Q: What does r²SCAN+U give for MoF3 (space group R32)?
A: The formation energy is -2.69 eV/atom.

Task: estimate the r²SCAN+U result for Ti2O3 (space group Fddd).
Answer: magnetic moment 0.00 μB/atom

Task: estimate the a device simulation on DFT inputs result for Y2CS (space group P6_3/mmc) (wavelength: 850, thickness: 600, diameter: 5, bias: 1.2, gap: HSE06, bands: hse06, electron mobility: 120) (remark: with an input set by hand).
Answer: mobility of electrons in the photodiode 120.0 cm²/(V s)

Q: What does strained cells' levels (r²SCAN, without spin-orbit coupling) give for LaY3Rh3PtSbTe3 (space group Amm2) (temperature: 600, bands: hse06, carriers: holes, doping: 19)?
A: The holes' deformation potential is 1.7 eV.

Q: What does r2SCAN meta-GGA give for ZrSnO3 (space group R-3)?
A: The density is 4.70 g/cm³ and the cohesive energy is 6.16 eV/atom.

Q: What does r²SCAN+rVV10 give for the (110) Si2ON2 surface (space group Cmc2_1)?
A: The ionization potential is 6.93 eV.

Task: estimate the r²SCAN+rVV10 result for Zr2BeGeTe (space group P-6m2).
Answer: density 6.98 g/cm³, energy above competing phases -13 meV/atom, cohesive energy 5.37 eV/atom and states at Fermi level 0.26 per eV per atom

Task: estimate the HSE06 hybrid DFT result for MnAlSi (space group P4/nmm).
Answer: complexity factor of the electrons in HSE06 7.1, electron mass in HSE06, in the lightest direction 1.30 mₑ, electron mass in HSE06, in the heaviest direction 1.65 mₑ, least vertical distance from the electrons' band to the next, near its edge, in HSE06 0.64 eV, assured complexity factor of the electrons in HSE06 5.7 and assured density-of-states mass of the electrons in HSE06 4.45 mₑ